Simulation summary

Task: estimate the GGA-PBE result for TaAlO4 (space group No. 13).
Answer: energy of formation -2.9 eV/atom

Task: estimate the r²SCAN result for TcTi4Si2B (space group No. 46).
Answer: energy of formation -0.8 eV/atom

Task: estimate the r2SCAN+rVV10 result for K2Ga3Te4 (space group C2/m).
Answer: energy of formation -0.7 eV/atom

Q: What does r²SCAN give for ThNa2F6 (space group No. 71)?
A: The energy of formation is -3.8 eV/atom.